the third transition state in the aqueous cleavage of the Ge-O bond of Ge(OH)3-OSi(OH)3 (a cluster model of SiGe's oxide) by water, 3 further explicit waters, in pure water, associative path; at this point: H transfer by ωB97M-V/SMD//B3LYP-D4 -> Ge(central)–O(leaving) Wiberg index 0.40, charge of the central Ge in Knizia's intrinsic atomic orbital scheme 1.73 e, net atomic charge of the leaving O from IAO population analysis -0.92 e